DFT results

r2SCAN gives the (101) surface of intermetallic TaAl3 in I4/mmm, #139 (stepped D0₂₂ slab (17.5 Å), surface mesh 5.04 × 7.40 Å with 73° between the cell edges, Al atom 0.74 Å below the uppermost atom) (remark: r2SCAN probably overstates the clean faces' magnetism) a Bader charge of 0.29 e, a minimum Al-Al distance of 2.676 Å and a magnetic moment on the atom of 0.00 μ_B.
ωB97M-V//r2SCAN+rVV10 predicts that the etch step (*O)2SiF2 + HF(g) → (*O)SiF3 + *OH (HF breaking the Si-O back bond, with a neighbouring group of the surface as the proton's relay) on OH-terminated a-SiO2, 4.1 OH/nm² (Si site with initial d(Si–F) = 1.58, 1.58 Å and d(Si–O) = 1.59, 1.61 Å, 1.45 nm² supercell) (remark: r2SCAN+rVV10 missed its lab check on barriers; one patch of a glass that a learned potential made; one site of one small amorphous model; the surface is metastable, as it has a lower form) has an activation barrier in the reverse direction of 2.36 eV.